Within HSE06 ΔSCF on r²SCAN+rVV10 geometries, a surface Si atom (bonded to 3 N, and to F of the adsorbate; 0.3 Å below the adsorbate-free surface's top heavy atom) beside intact adsorbed CHF3 on pristine (0001) facet of β-phase Si3N4 (surface coverage 0.67 nm⁻²) (remark: its lab check passed, but had no case like this; the surface is metastable, as it has a lower form; at best metastable, as a reacted form is lower) is found to have a core-level Si 2p3/2 binding energy (from the vacuum level of the adsorbate-free surface, calibrated to one measured line) of 107.59 eV and a core-level Si 2p3/2 binding-energy shift (relative to the substrate's own line) of 0.78 eV.